Calculated properties

* reaction TiF4* + AlCl3* → AlCl3F* + TiF3* on the Al-terminated Al3Ti(110) surface: harmonic transition-state theory on r2SCAN+rVV10//rev-vdW-DF2 (remark: the same calculation in rev-vdW-DF2 missed its lab check on barriers) base-10 logarithm of the per-site forward rate constant in s⁻¹ at 200 °C and unit coverages 2.0, base-10 logarithm of the per-site forward rate constant in s⁻¹ at 300 °C and unit coverages 3.9, base-10 logarithm of the per-site forward rate constant in s⁻¹ at 400 °C and unit coverages 5.2
* a-SiO$_2$ (4.1 OH/nm²), Si atom (in Cl4HOSi2; bonded to O, Cl and Si, and to O of the surface) of the adsorbed product of the step O-Si(SiCl3)Cl2* + H2O → O-Si(SiCl3)Cl(OH)* + HCl (earlier: Si2Cl6 binds at O-H and loses Cl as HCl; SiCl3 = trichlorosilyl), coverage 0.69 per nm²: r2SCAN+rVV10 (remark: one small patch, and a learned potential made the glass; the surface is metastable, as it has a lower form; the product may have lower forms) interatomic distance between bonded Si and O atoms 1.61 angstrom, interatomic distance between bonded Si and Cl atoms 2.04 angstrom, silicon–silicon bond length 2.33 angstrom, Si(adsorbate)-O(surface) bond distance 1.63 angstrom, height h above the top non-H atom of the adsorbate-free slab 1.0 angstrom
* monolayer MoS2, with one top S in 16 missing, etch step NF3(g) → F (on 2 Mo) + NF2 (near the surface, with no covalent bond to it) (NF3 breaking its N-F bond), 1.40 nm² cell: transition-state theory on HSE06-D3(BJ)//r2SCAN+rVV10 (remark: not checked against measurements; the path was followed in a higher electronic state) log10 reaction rate (s⁻¹ per free site, from gas, 1 Torr, 25 °C) -5.0, log10 reaction rate (s⁻¹ per free site, from gas, 1 Torr, 250 °C) -1.6, log10 reaction rate (s⁻¹ per free site, from gas, 1 Torr, 600 °C) 0.3, log base 10 of the per-second reaction rate constant of the adsorbed species at 25 °C 2.7, log base 10 of the per-second reaction rate constant of the adsorbed species at 250 °C 6.8
* single N-for-O substitution in an amorphous InGaZnO$_4$ model obtained by cooling at 270 K ps⁻¹, at an O site originally bonded to Zn at 1.89 Å, Zn at 1.95 Å, Zn at 2.10 Å, In at 2.17 Å, Fermi level at the conduction band minimum, against ½N2 and ½O2: DFT-HSE06 (remark: a learned potential made the glass; not checked against measurements, and a related check on crystals missed; a single hole may be bound too weakly; one site in one model) formation energy in charge state 0 4.57 eV
* HCl-induced Ge-Ge bond breaking in Ge(GeH$_3$)(OH)$_2$-GeH$_3$ (a germanium cluster model) in water, 3 further explicit waters, etchant at 1 mol/L, its parts already together, an alternative to the lowest path found, direct path with no adduct: ωB97M-V/C-PCM//B3LYP-D4 (remark: this method missed its lab check; ωB97M-V's barriers for Ge and SiGe are far above those from measured etch rates) ΔG‡ at 25 °C (maximum rise in G from the reactants or any prior minimum) 140.7 kJ/mol
* clean (110) facet of W, reaction SiH3(NiPr2) → SiH2(NiPr2)* + H* (SiH3(NiPr2) = (diisopropylamino)silane) at a full inhibitor layer of (dimethylamino)trimethylsilane (bound by SiMe3(NMe2) → SiC5H14N* + ½ H2; 2.0 per nm²), 1.48 nm² cell, gas at 10 Pa: transition-state theory on rev-vdW-DF2//r2SCAN+rVV10 (remark: not checked against measurements; an unconfirmed saddle; the inhibitors move aside, over an unknown barrier; with estimated vibrations) log10 of the reaction probability per impingement at T = 250 °C 0.0
* otherwise clean Si(001)-2×1, reaction F* + H* → HF(g) (recombinative desorption) at the two atoms of one dimer (Si-F and Ge-H), 2.36 nm² cell: transition-state theory on r2SCAN+rVV10 (remark: this method missed its lab check on barriers; the products lie above the transition state) log10 of the first-order rate constant for barrier crossing in 1/s at 400 °C -4.4, log10 of the first-order rate constant for barrier crossing in 1/s at 600 °C -0.4, log10 of the first-order rate constant for barrier crossing in 1/s at 800 °C 2.2, log10 of the first-order rate constant for barrier crossing in 1/s at 1000 °C 3.9
* gaseous SeI2, name: selenium diiodide: ωB97M-V//ωB97X-D3(BJ) contribution of selenium 4p atomic orbitals to the molecular orbital that loses an electron on vertical ionization 58 %, contribution of iodine 5p atomic orbitals to the molecular orbital that loses an electron on vertical ionization 41 %, RMS radius of the orbital vacated by vertical ionization 2.1 angstrom
* monoclinic hafnium oxide, carbon atom occupying an oxygen lattice site, on the O site with 3 Hf neighbours at a mean 2.08 Å, net spin 0 μB at charge +4 and 1 μB at charge +3, in a metastable form at charge +4: HISS (remark: it has rearranged away from the named sites) generalised configuration coordinate offset ΔQ between the +4 and +3 charge states 3.10 amu^½ Å, maximum displacement of any atom between the q = +4 and q = +3 geometries 0.21 angstrom
* a-InGaZnO (In:Ga:Zn = 5:1:3), O atom (bonded to 2 In, 1 Ga and 1 Zn; 3.62 Å from the defect) at interstitial H (charge -1; as a hydroxyl; nearest metals Ga at 2.4 Å, Ga at 2.5 Å, In at 2.6 Å, Zn at 3.0 Å and In at 3.1 Å): HSE06 on r2SCAN geometries (remark: such values missed their lab check; a learned potential made the glass; it may ionize in a larger cell; metals trap two of the electrons, and in HSE06 such forms are almost never as stable as charge +1; includes a lasting rearrangement of the glass) ¹⁷O C_Q 2.52 MHz
* clean (0001) face of Al$_2$O$_3$ in the alpha phase, F atom (bonded to Xe, and to Al of the surface) of intact adsorbed XeF2, coverage 0.73 per nm²: r2SCAN ΔSCF on r2SCAN+rVV10 geometries (remark: not checked against measurements; at best metastable, as a reacted form is lower) initial-state F 1s chemical shift referenced to Xe-bonded F in the free XeF$_2$ molecule 0.68 eV
* gaseous Ni(CO)2(SMe2)⁺, doublet, cation of: dicarbonyl(dimethyl sulfide)nickel: ωB97X-D3(BJ) Hirshfeld charge q(Ni) 0.17 e, minimum Hirshfeld charge on a single CO ligand 0.19 e, highest Hirshfeld charge on any carbonyl ligand 0.21 e, Hirshfeld charge on the dimethyl sulfide ligand 0.43 e, Ni Hirshfeld spin population 0.90, minimum Hirshfeld spin population on a single CO ligand 0.02
* H-capped In$_{0.5}$Ga$_{0.5}$P(001)-2×2, reaction GaCH3(g) + H* → GaH(CH3)* (insertion in a surface bond) at a surface P atom, one H on each dimer, 1.28 nm² cell: transition-state theory on HSE06-D3(BJ)//r2SCAN+rVV10 (remark: not checked against measurements; one random arrangement of the alloy) base-10 logarithm of the per-site rate (s⁻¹, per free site) of barrier crossing from the gas at 1 Torr and 400 °C 4.0, base-10 logarithm of the per-site rate (s⁻¹, per free site) of barrier crossing from the gas at 1 Torr and 550 °C 3.7, base-10 logarithm of the per-site rate (s⁻¹, per free site) of barrier crossing from the gas at 1 Torr and 700 °C 3.6, log10[k(400 °C)/s⁻¹], starting from the adsorbed state 8.0, log10[k(550 °C)/s⁻¹], starting from the adsorbed state 8.8, log10[k(700 °C)/s⁻¹], starting from the adsorbed state 9.3
* amorphous hydrogenated silicon carbonitride (a-SiCN:H) containing 39 at.% hydrogen (Si$_{36}$N$_{22}$C$_{28}$H$_{54}$ model), one Ne atom, at one cell's bottleneck, centred 2.17 Å from the nearest atom of the undisturbed glass, closest contact Ne to H 2.28 Å: transition-state theory on r2SCAN+rVV10 (remark: not checked against measurements; the glass is a bond-switching model; uncertain by an order of magnitude or more; a real film may be far more permeable) cell-specific log10 permeability (mol/(m s Pa), dilute gas, T = 25 °C) -13.7, cell-specific log10 permeability (mol/(m s Pa), dilute gas, T = 200 °C) -13.5, cell-specific log10 permeability (mol/(m s Pa), dilute gas, T = 400 °C) -13.4
* free-standing ZrO$_2$ slab (parent phase: polar orthorhombic Pca21, orientation: (011), cation layers: 8), polar axis c, with 1 × (3 O replaced by 2 N) on each face per 38 Å² cell: r2SCAN+rVV10 (remark: not checked against measurements; it may have no barrier to the lower form; only metastable) vacuum level difference between the polar faces (positive minus negative) -0.95 eV
* the gas-phase reaction BF3 + H2O → BF2(OH) + HF: transition-state theory on r2SCAN-D4//PBE0-D3(BJ) (remark: not checked against measurements; the barrier from the reactants' complex may be much higher) log10(k′/s⁻¹), with k′ the pseudo-first-order rate constant at 100 Pa co-reactant and 200 °C -3.1, log10(k′/s⁻¹), with k′ the pseudo-first-order rate constant at 100 Pa co-reactant and 300 °C -2.0, log10(k′/s⁻¹), with k′ the pseudo-first-order rate constant at 100 Pa co-reactant and 400 °C -1.3
* perovskite-phase SrTiO$_3$ with Ca occupying 4 of the Sr sites in 8 formula units, one quasi-random cell, (110) film clamped to the lattice of SrRuO3, space group P1, pseudocubic axes a ≤ b: DFT-PBEsol (remark: not checked against measurements; the perovskite cell's tilts and polarity may come from its cation order; functionals give different space groups; for one orientation of the dopants; omits the quantum motion that keeps real SrTiO3 non-polar; includes local shifts around the defects) mean polar off-centring of titanium along the a axis 0.028 angstrom, average b-axis polar displacement of titanium atoms 0.162 angstrom, average polar shift of Ti in the c direction 0.028 angstrom
* amorphous SiBCN containing 8 atomic percent hydrogen (modeled as Si$_{28}$B$_{24}$N$_{54}$C$_8$H$_{10}$), reaction B-N + HF → B-F + H-N of one molecule with one B-N bond, at one 1.46 Å bond picked as typical, with the attacked B bonded to 3 N, and the leaving N to 1 B and 2 Si at angles of 81° and 83° to the bond: r2SCAN+rVV10 (remark: the glass is a bond-switching model; other bonds change too; this glass's gap and easiest reactions may be those of defects) zero-point contribution to the energy of reaction (referenced to the isolated molecule and pristine glass) 0.15 eV
* gas-phase reaction MoF5(OiPr) → MoF5 + OiPr: a collision-limit estimate on ωB97M(2)//PBE0-D3(BJ) (remark: not checked against measurements) log10 k$_∞$ (s⁻¹), upper bound, 200 °C -11.9, log10 k$_∞$ (s⁻¹), upper bound, 300 °C -6.3, log10 k$_∞$ (s⁻¹), upper bound, 400 °C -2.4
* gaseous Sn(NH2)2, name: diamidotin: ωB97M-V//ωB97X-D3(BJ) Sn(5p) character of the attached electron's orbital at the anion's equilibrium geometry 88 %, N(2p) character of the attached electron's orbital at the anion's equilibrium geometry 7 %, root-mean-square radius of the excess electron's orbital at the optimized anion geometry 2.3 angstrom
* MoO$_2$I$_2$/NH$_3$ thermal ALD process for Mo on Mo(110), doses: 10 Pa for 2 s then 100 Pa for 10 s, with 5 s purges: a mean-field microkinetic model on rev-vdW-DF2 (worse than guessing on published processes) (remark: this model missed its lab check; saturation is unsure, as dense layers rebuild the surface; no growth of Mo, with solid MoN favoured; that may be false, as this functional puts deposition too far uphill) net areal density of Mo atoms added per cycle at 100 °C 0.00 atoms/nm², net areal density of Mo atoms added per cycle at 300 °C 0.00 atoms/nm²
* aqueous [ZrF(OH)(H$_2$O)$_6$]²⁺ ion, dodecahedral, singlet: B3LYP-D4/C-PCM with no outer waters bond distance R(Zr–F) 1.977 angstrom, bond distance between zirconium and the hydroxyl oxygen 1.986 angstrom, shortest Zr–O(aqua) bond length 2.285 angstrom, longest Zr–O(aqua) distance 2.396 angstrom
* surface reaction MoO(HCl)(NH$_2$)Cl(ads) → MoO(NH$_2$)Cl(ads) + HCl(ads) on Mo/N-terminated β-Mo$_2$N(001): harmonic transition-state theory on rev-vdW-DF2 (remark: this method missed its lab check on barriers) base-10 logarithm of the forward reaction rate constant in s⁻¹ at 200 °C 9.7, base-10 logarithm of the forward reaction rate constant in s⁻¹ at 300 °C 10.2, base-10 logarithm of the forward reaction rate constant in s⁻¹ at 400 °C 10.6, log10 of the reverse rate constant in s⁻¹ at 300 °C, per site at unit coverages 7.4
* (0001) facet of a graphite crystal, one impact of a neutral 48 eV Ar atom, incident along the normal, on a line that passes 0.70 Å from C at the top and 0.72 Å from C at the top, slab at 0 K: RPBE molecular dynamics (remark: not checked against measurements; the slab relaxed to another structure in this functional; one trajectory, not a mean) maximum Ar penetration depth (measured from the highest target atom, negative above it) 0.78 angstrom, greatest recoil energy of any of the slab's atoms 9.15 eV